First-principles data

Formula; Symmetry; System; Theory; Result
In4Ga3P3Se6(120); F222, #22; -; r2SCAN+rVV10; surface energy 0.65 J/m2
SrV3NSe4; Pmmn, #59; -; r2SCAN+rVV10; formation energy -1.32 eV atom⁻¹
scandium silicide (Sc4Si3); Cmcm, #63; -; r2SCAN meta-GGA; formation energy -0.77 eV atom⁻¹
intermetallic ScCoNi4; F-43m, #216; -; r2SCAN, harmonic; "min ω_opt(Γ) (r2SCAN, < 0 if imaginary) 99 cm⁻¹; highest q = 0 phonon frequency from the analytic part of the r2SCAN dynamical matrix 390 cm⁻¹; lowest phonon frequency at cell-doubling wave vectors from r2SCAN (negative values denote imaginary modes) 87 cm⁻¹; most negative vibrational frequency with the r2SCAN meta-GGA (0 if all frequencies are real) 0 cm⁻¹; upper limit of the r2SCAN phonon spectrum 390 cm⁻¹; avg. phonon freq. (DFT, r2SCAN) 189 cm⁻¹"
FeScSb2O6; R3, #146; -; r2SCAN+U+rVV10; "largest atom-resolved magnetic moment 4.01 Bohr magnetons; saturation magnetisation μ_0M_s 0.00 T; E(lowest non-FM order) − E(FM) -7 meV per magnetic atom"
Si3B4; Pm, #6; -; r2SCAN meta-GGA; formation energy 0.10 eV atom⁻¹
intermetallic MgMn2Ga(112); I4/mmm, #139; -; r2SCAN meta-GGA; surface energy 1.10 J/m2
cobalt indium fluoride (CoInF7); Cm, #8; -; r2SCAN+U+rVV10; formation energy -2.17 eV atom⁻¹
lanthanum tin oxide (La2SnO4); P2_12_12_1, #19; -; r2SCAN+rVV10; cell volume per atom 17.8 Å³ per atom
barium iron oxide (BaFe2O4); Cmc2_1, #36; element: Fe; PBEsol+U+V; "average U value from linear response theory 6.26 eV; average metal–ligand intersite Hubbard V from linear response 1.48 eV; d-projected weight at the valence-band maximum (VBM) within PBEsol+U+V 13 %"
barium manganese oxide (Ba2Mn2O5); Ama2, #40; -; r2SCAN meta-GGA; theoretical E_g 1.89 eV
intermetallic Y6FeNi; P2_1/m, #11; -; r2SCAN meta-GGA; "G 19 GPa; Young modulus 50 GPa"